First-principles data

Formula; Space group; Case; Functional; Remark; Result
IrPtNi2Al4; I4mm; +1.5% uniaxial strain along [110]; GGA-PBEsol; -; "density of states within about 0.2 eV of the Fermi level 0.462 states/eV per atom; energy relative to the unstrained cell 0.635 meV/atom; uniaxial stress, positive in tension 0.905 GPa"
Y3Pd2In3; P-62m, No. 189; -1.6% (0001) biaxial strain; optB86b-vdW; -; density of states within about 0.2 eV of the Fermi level 0.666 states/eV per atom
WV2C; Cmcm; -; GGA-PBEsol; -; density of states within about 0.2 eV of the Fermi level 0.504 states/eV per atom
PtCu3; P4/nmm, No. 129; -1.2% (001) biaxial strain; r²SCAN; -; "density of states within about 0.2 eV of the Fermi level 0.475 states/eV per atom; mean in-plane stress, positive in tension -1.423 GPa"
Co2NiPd; P4/nmm, No. 129; -; GAM; -; "density of states within about 0.2 eV of the Fermi level 1.094 states/eV per atom; spin polarisation near the Fermi level -73.35 %; largest spin moment on one atom 1.970 μB"
CoAuSn; I4/mmm, No. 139; -; vdW-DF3-opt1; -; density of states within about 0.2 eV of the Fermi level 0.825 states/eV per atom
In4N2PAs; P3m1, No. 156; -; GGA-PBEsol; -; density of states within about 0.2 eV of the Fermi level 0.152 states/eV per atom
TiWCoAl6; P2, No. 3; -; GGA-PBEsol; -; density of states within about 0.2 eV of the Fermi level 0.645 states/eV per atom
Be5Fe; F-43m, No. 216; uniaxially strained by +3% along [001], zero transverse strain; HSE; -; "density of states within about 0.2 eV of the Fermi level 0.165 states/eV per atom; spin polarisation near the Fermi level -44.74 %; largest spin moment on one atom 2.546 μB"
germanium(II) sulfide; Pmma, No. 51; -; DFT-LDA; -; density of states within about 0.2 eV of the Fermi level 0.067 states/eV per atom
MgSc3C; Cmmm; -; BEEF-vdW; doubtful: the average over energy may be far from the value at the Fermi level itself, and can even change the other way; density of states within about 0.2 eV of the Fermi level 1.202 states/eV per atom
SnPt2SSe5; P3m1; -; rev-vdW-DF2; -; density of states within about 0.2 eV of the Fermi level 0.120 states/eV per atom